Calculated properties

Within r2SCAN ΔSCF on r2SCAN+rVV10 geometries, a surface Ti atom (bonded to 5 N, and to N of the adsorbate; 0.1 Å below the adsorbate-free surface's top heavy atom; one of 2 alike) beside intact adsorbed SiMe2(NMe2)2 on bare TiN(100) (coverage 0.86 per nm²) (remark: its lab check passed, but had no case like this; the hole is probably overscreened in this small cell) is found to have a Ti 2p3/2 binding energy shift relative to the substrate peak of 0.15 eV and a final-state relaxation term in BE(Ti 2p3/2) − BE(substrate Ti 2p3/2) of -0.11 eV. Within PBEsol ΔSCF on r2SCAN+rVV10 geometries, a Ti atom (bonded to 4 N, and to O of the surface) of intact adsorbed Ti(NMe2)4 on amorphous InGaZnO4 with 6.9 OH per nm² (coverage 0.86 per nm²) (remark: not checked against measurements; one small patch, and a learned potential made the glass; the surface is metastable, as it has a lower form; less sure for a transition metal in a compound) is found to have a core-level Ti 2p3/2 binding-energy shift (relative to Ti bonded to 4 N in gaseous Ti(NMe2)4) of 0.06 eV. Within PBEsol ΔSCF on r2SCAN+rVV10 geometries, a surface Ti atom (bonded to 7 Si, and to Cl and Al of the adsorbate; 0.1 Å above the adsorbate-free surface's top heavy atom) beside reacted AlCl3 (inserted into a surface bond) on bare TiSi₂ (001) substrate (C54 phase) (coverage 0.64 per nm²) (remark: its lab check passed, but had no case like this; the thin slab distorts; the surface is metastable, as it has a lower form; other products may be lower) is found to have a Ti 2p3/2 binding energy shift relative to the substrate peak of 0.57 eV. Within PBEsol ΔSCF on r2SCAN+rVV10 geometries, a surface Ti atom (bonded to 5 O, and to N of the adsorbate; 0.4 Å below the adsorbate-free surface's top heavy atom) beside the adsorbed product of the step SiMe3(NMe2) → SiMe3* + NMe2* on bare (101) surface of anatase TiO₂ (coverage 0.86 per nm²) (remark: its lab check passed, but had no case like this; the product may have lower forms; less sure for a transition metal in a compound) is found to have a Ti 2p3/2 binding energy shift relative to the substrate peak of -0.40 eV.